Computed values

| Compound | Symmetry | Case | Method | Remark | Result |
|---|---|---|---|---|---|
| elementary step cyclo[C(CC)CCHCHCHCH]* → cyclo[CCCHCHCHCH]* + C2* over Mo(111) | - | - | harmonic transition-state theory on optB88-vdW//rev-vdW-DF2 | the same calculation in rev-vdW-DF2 missed its lab check on barriers | log10 of the forward rate constant in s⁻¹ (200 °C) 5.3; log10 of the forward rate constant in s⁻¹ (300 °C) 6.7; log10 of the forward rate constant in s⁻¹ (400 °C) 7.7; log10 of the backward rate constant in s⁻¹ (300 °C, per site at unit coverages) 1.9 |
| ZnGaInO<sub>4</sub> | P2/m, No. 10 | manganese on the gallium site (Mn<sub>Ga</sub>), cation-ordered structure, total magnetic moment 4 μB for q = 0 and 5 μB for q = -1 | HISS | such values missed their lab check | vertical photoionization energy (electron release from charge -1) 2.49 eV; vertical emission energy if radiative (hole capture at charge -1) 1.55 eV |
| NiMoP<sub>8</sub> | P-31c, No. 163 | after r2SCAN structural relaxation | HSE06 + Boltzmann transport with a constant mean free path | the same calculation in r2SCAN missed its lab check; its Fermi surface is small, so slight doping could change this greatly; this method found a gap on its coarse mesh, which may be false; the mean Hall coefficient's sign depends on the scattering that is assumed | apparent carrier density from the size of the mean Hall coefficient at 295 K 0.0932 ×10²² cm⁻³; Hall mobility at 295 K per nm of mean free path 3.13 cm²/(V s) |
| periclase (MgO) | - | oxygen monovacancy (V<sub>O</sub>), +1 charge state, total spin 1/2, nearly octahedral (O<sub>h</sub>) symmetry | r²SCAN on HSE06 geometries | - | net spin on all the Mg atoms 0.74 electrons; net spin on all the O atoms 0.26 electrons |
| AlRu | Pm-3m, No. 221 | under (123)[-1-11] shear, all other stress components relaxed | RPBE | the same calculation in r2SCAN missed its lab check; in r2SCAN an instability sets in before the peak | ideal shear strength (first peak of the true stress) 15.0 GPa |
| ion-pair production in the gas phase (e + SnF<sub>3</sub>Br → SnF<sub>3</sub>⁺ + Br⁻ + e) | - | - | B2GP-PLYP-D3(BJ)//ωB97X-D3(BJ) | not checked against measurements | thermochemical threshold energy at 0 K 9.97 eV |
| a-InGaZnO (In:Ga:Zn = 1:2:1) | - | O atom (neighbours Ga at 1.86 Å (which has 5 O), Zn at 1.91 Å (4 O), In at 2.06 Å (5 O); 2.53 Å from the defect) at an O vacancy (charge +2; the missing O was bonded to 1 In and 2 Ga; nearest metals In at 1.8 Å, Ga at 1.9 Å, Ga at 2.2 Å, Ga at 3.5 Å and Zn at 3.7 Å) | LAK on r²SCAN geometries | such values missed their lab check; a learned potential made the glass; includes a lasting rearrangement of the glass | quadrupole coupling C_Q of ¹⁷O 4.99 MHz; field-gradient asymmetry η 0.52 |
| amorphous SiO<sub>2</sub> with an OH coverage of 4.1 nm⁻² | - | etch step (*O)3Si(OH) + HF(g) → (*O)2SiF(OH) + *OH (HF breaking the Si-O back bond), Si site with initial Si–O bond lengths of 1.59, 1.61, 1.64 and 1.65 Å, cell area 1.45 nm² | HSE06-D3(BJ)//r²SCAN+rVV10 | r2SCAN+rVV10 missed its lab check on barriers; a higher saddle may lie on the way; one patch of a glass that a learned potential made; one site of one small amorphous model; the surface is metastable, as it has a lower form | activation barrier (from the adsorbed state) 1.48 eV; transition-state energy (relative to the separated reactants) 0.78 eV; reverse barrier 0.83 eV |
| the aqueous cleavage of the B-O bond of B(OH)2-OSi(OH)3 (a cluster model of borosilicate glass) by water (helped by NH4⁺) | - | 3 further explicit waters, etchant at 1 mol/L, an alternative to the lowest path found, associative path | LC-ωPBE-D3(BJ)/SMD//B3LYP-D4 | this method missed its lab check | Gibbs energy barrier at 25 °C (largest rise from the reactants or any minimum reached first) 66.1 kJ/mol |
| ZrHfO<sub>4</sub> | Pc, No. 7 | native oxygen interstitial (O<sub>i</sub>), polar o-phase, (001) planes stacked Hf/Zr/Hf/Zr, q = -1, spin state S = 1/2, local symmetry ~C1 | HSE06 | this charge is never the stable one | net spin on all the Hf atoms 0.01 electrons; net spin on all the O atoms 1.01 electrons; net spin on all the Zr atoms -0.02 electrons |
| wurtzite ZnO | P6<sub>3</sub>mc, No. 186 | oxygen monovacancy (V<sub>O</sub>), N↑ − N↓ equivalent to 0 μB at q = +2 and 1 μB at q = +1 | DD-r²SCAN | one charge is never the lowest (negative U); from an extrapolated curve; such barriers missed their lab check, and real ones can be far lower | classical capture barrier from the configuration-coordinate curves (electron capture at charge +2) 0.00 eV; Marcus capture barrier (electron capture at charge +2) 0.01 eV; Marcus capture barrier (hole capture at charge +1) 0.32 eV |
| N on O's site in amorphous In-Ga-Zn oxide (In:Ga:Zn = 3:1:2) | - | charge +1, as N bonded to an O, with O bonded to Zn at 2.00 Å, In at 2.13 Å, In at 2.46 Å, and N bonded to Zn at 1.94 Å, Zn at 1.95 Å, In at 2.13 Å | r2SCAN | a learned potential made the glass | O-N bond length 1.562 Å; highest harmonic wavenumber of the defect's atoms, with the host held 746 cm-1; Bader charge of that O -0.92 e; Bader charge of that N -0.88 e |
| Ru(0001), with a quarter layer of O in hcp hollows (2×2) | - | Hf atom (bonded to 3 N and 5 C, and to O of the surface) of intact adsorbed HfCp(NMe2)3, coverage 0.99 per nm² | r²SCAN ΔSCF on r²SCAN+rVV10 geometries | its lab check passed, but had no case like this; its calibration, in a metal, may not carry over; less sure for a transition metal in a compound | core-level Hf 4f7/2 binding energy (from the Fermi level, calibrated to one measured line) 15.74 eV |
| t-phase ZrO<sub>2</sub> (P42/nmc) with 9.38% Co (cation-site basis) and 4.69% compensating O vacancies (O-site basis) | - | stress-free, Zr<sub>29</sub>Co<sub>3</sub>O<sub>61</sub> SQS supercell, one configuration | r2SCAN | not checked against measurements | shortest edge of the pseudocubic cell 5.085 Å; middle edge of the pseudocubic cell 5.086 Å; longest edge of the pseudocubic cell 5.165 Å |
| rhombohedral V<sub>2</sub>O<sub>3</sub> | - | - | optB88-vdW//rev-vdW-DF2 | not checked against measurements; open d shells are described poorly without a U | harmonic enthalpy of formation at 298 K (from solid V and O2 gas at 1 bar) -2.527 eV/atom |
| amorphous gallium zinc oxide (2:1 Ga:Zn) with one O replaced by N | - | at the oxygen site whose three bonds to gallium measured 1.84, 1.86 and 1.87 Å before defect formation | HISS | a learned potential made the glass; not checked against measurements, and a related check on crystals missed; one site in one model | transition level below conduction band (+1/-1) 2.08 eV; transition level above valence band (+1/-1) 2.19 eV |